First-principles data

cinnabar (mercury sulfide), ε_[0001] = -0.75%, uniaxial
functional: r²SCAN+rVV10
energy relative to the unstrained cell: 0.189 meV/atom
uniaxial stress, positive in tension: -0.286 GPa

As1 Ca1 Si1 Zn2 (space group I4mm, no. 107)
functional: LDA
energy of formation: -0.4 eV/atom

lanthanum lutetium oxide (space group P-6m2, no. 187)
functional: PBEsol
elastic Debye temperature: 314.0 K

Hg2 Mg1 Mn2 Te5 (space group Imm2, no. 44)
functional: PBEsol
remark: not the ground state
bulk modulus: 41 GPa